First-principles data

| crystal | case | functional | remark | result |
|---|---|---|---|---|
| amorphous SiO2 with 4.1 F per nm² | etch step (*O)SiF3 + Cl(g) → *O• + SiClF3(g) (Cl• breaking the last Si-O back bond, from the Si side; once the site has reacted with 2 HF), at a site where one Si atom starts bonded to F at 1.56, F at 1.57, F at 1.57, O at 1.60 Å, 1.45 nm² cell | HSE06-D3(BJ)//r2SCAN+rVV10 with a ωB97M-V cluster correction | not checked against measurements; one patch of a glass that a learned potential made; one site of one small amorphous model; the surface is metastable, as it has a lower form | reaction energy of the product desorption step 0.55 eV |
| Si(111) surface with each topmost Si atom capped by a single CH₃ | etch step (*Si)3Si(CH3) + HF(g) + H2O(g) → (*Si)2SiF(CH3) + *SiH + H2O(g) (HF breaking the Si-Si back bond, with H2O as the proton's relay), 1.15 nm² cell | HSE06-D3(BJ)//r2SCAN+rVV10 with a CCSD(T) cluster correction | not checked against measurements; a better way to the gas may need less | energy required to desorb the volatile reaction product 0.20 eV |